First-principles data

1. strontium copper phosphide SrCu5P3 (Cmcm): G0W0 from r2SCAN excited-electron lifetime at 2 eV from one-shot GW 15.4 fs, G0W0 electron inelastic mean free path at 2 eV 6.2 nm, G0W0 electron inelastic mean free path at 5 eV 1.4 nm, G0W0 hole lifetime at 2 eV 5.6 fs, hole λ_inel (2 eV, G₀W₀) 1.2 nm
2. chalcopyrite MgSiAs2: r2SCAN+rVV10 κL along the highest-κ direction at room temperature (r2SCAN, BTE) 19.82 W/mK
3. Ba-Zn-In compound Ba3ZnIn (Pmc21): r²SCAN (remark: the magnetic order is undecided) net magnetic moment μ 0.04 Bohr magnetons per atom
4. Sb2TeI (R-3m): Meep, on r2SCAN+rVV10 with the gap of HSE06 WGP extinction ratio at λ = 193 nm 7.0 dB, wire-grid pass-axis transmission (193 nm) 21 %
5. Tl2TeI6 (P21/c): r2SCAN+rVV10 net magnetic moment μ 0.00 Bohr magnetons per atom
6. ordered MgSe0.5S0.5 (P-4m2): G0W0 from r2SCAN, with spin-orbit coupling where it matters, averaged at 300 K, over all directions average hole effective mass (G0W0) 1.402 mₑ
7. Hf-Au compound HfAu (P4/mmm), (1 1 0)-oriented surface: r²SCAN WF 4.05 eV
8. PaZr (Pmmn): r²SCAN incompressibility 95 GPa
9. Zr-Ag-Zn compound ZrAgZn (I4mm): r²SCAN density ρ 8.17 g cm⁻³, energy relative to competing phases 100 meV atom⁻¹, cohesive energy of the solid 3.47 eV/atom, DOS(EF) 0.61 per eV per atom
10. copper magnesium indium sulfide CuMg2InS4 (I-42m): DD-r2SCANH with spin-orbit coupling energy by which the lowest direct gap exceeds the band gap with the DD-r2SCANH functional 0.00 eV
11. scheelite-type Mo2CeNaO8 (I-4), (1 0 0)-oriented surface: r2SCAN+U surface formation energy 0.86 J/m^2
12. sulvanite-type VCu3Se4, (1 0 0)-oriented surface: r2SCAN+rVV10 surface formation energy 0.64 J/m^2
13. LiMgAlH6 (P321), temperature: 300, mass of: Mg, mass: 137.0: Boltzmann equation in r2SCAN, with Mg's mass set to 137 Tr(κph)/3 at room temperature from the phonon Boltzmann equation at the r2SCAN level, with one atomic species assigned a different mass 7.49 W/mK, direction-averaged κL at room temperature without isotope scattering (r2SCAN phonon BTE, modified atomic mass for one element) 8.38 W/mK, mean fractional linewidth ⟨Γ/ω⟩ at room temperature from the phonon BTE (r2SCAN, one element assigned a different mass) 1.60 %, off-diagonal share of the phonon thermal conductivity at room temperature from r2SCAN Boltzmann transport with one atomic species assigned a different mass 3.00 %, four-phonon contribution to the total scattering rate of heat-carrying phonons at room temperature with one element's mass modified (BTE, r2SCAN) 8.0 %, mean free path above which phonons carry half of the heat at room temperature (Boltzmann transport equation, r²SCAN, altered mass for one element) 162.1 nm
14. yttrium germanide Y2Ge3 (Immm), (1 1 0)-oriented surface: r²SCAN WF 4.01 eV
15. indium tin sulfide InSn2S4 (Cmmm): r²SCAN volume 24.2 Å³/atom
16. rock-salt BaO: r²SCAN high-frequency dielectric constant ε∞ (r2SCAN) 3.89; vs experiment: electronic permittivity = 4 (298 K)
17. radium niobium oxide Ra5Nb2O10 (Cmc21), wavelength: 1064: crystal optics for second-harmonic generation (r2SCAN's bands, shifted to HSE06's gap) birefringence at 1064 nm 0.042, shortest phase-matching SHG output wavelength 540 nm
18. Na3BP2 (P21/c): r²SCAN net magnetic moment μ 0.00 Bohr magnetons per atom
19. CdAg2SiTeSe3 (Cm), (0 0 1)-oriented surface: r2SCAN+rVV10 (remark: may be polar) surface formation energy 0.88 J/m^2
20. AlNbO4 (Cmmm): a calculation of effective masses (r2SCAN on HSE06's structure, without spin-orbit coupling) magnitude of the exchange splitting of the conduction band edge 0.00 eV, CB to CB+1 separation ΔE at the CBM k-point 1.82 eV, smallest separation ΔE_min to the next band for near-edge hole states 0.45 eV, effective hole mass mh* along the direction of smallest mass 1.62 mₑ, effective hole mass mh* along the direction of largest mass 1.75 mₑ, absolute VBM offset between spin channels 0.00 eV
21. Hf-Co compound Hf4Co (Cmcm): r²SCAN net magnetic moment μ 0.00 Bohr magnetons per atom
22. Ti-Pd-Al compound Ti3PdAl4 (P4/mmm), (1 0 3)-oriented surface: r²SCAN WF 4.36 eV
23. barium cadmium oxide BaCd2O3 (Imm2): r2SCANh net magnetic moment μ 0.00 Bohr magnetons per atom
24. strontium lutetium oxide Sr3Lu4O9 (R3): Boltzmann equation in r2SCAN ratio of coherence conductivity κc to total lattice thermal conductivity κL at room temperature (BTE with the r2SCAN functional) 12.46 %, lattice thermal conductivity anisotropy κ_max/κ_min at room temperature (r2SCAN) 1.21, κ_lat along the lowest-conductivity axis (T = 300 K, r²SCAN) 3.53 W/mK, r2SCAN average phonon linewidth-to-frequency ratio at room temperature 3.3 %, BTE-calculated mean phonon thermal conductivity κph at room temperature using the r²SCAN functional 3.77 W/mK